According to r²SCAN, B33 ZrNi (space group Cmcm) (-2.4% biaxial strain in the (001) plane, other dimensions held) has a mean nearest-neighbor separation of 2.616 angstrom, a smallest first-neighbour distance of nickel of 2.599 angstrom and a d$_{max}$ from Ni to its first coordination shell of 2.706 angstrom.
At the PBEsol level, Sr$_2$HfFeO$_6$ (space group Fm-3m) shows an electronic DOS in a window of about ±0.2 eV centered on the Fermi energy of 0.372 states/eV per atom, a spin polarisation near the Fermi level of -100 % and a largest on-site spin moment of 1.655 μ_B.
At the PBE level, GaB3P4 (space group P-43m) (remark: without LO-TO splitting) shows a highest Γ-point phonon frequency of 698 cm-1.
According to PBE, Mn$_5$Pd$_5$B$_2$ (space group I-4) has a largest on-site spin moment of 3.440 μ_B.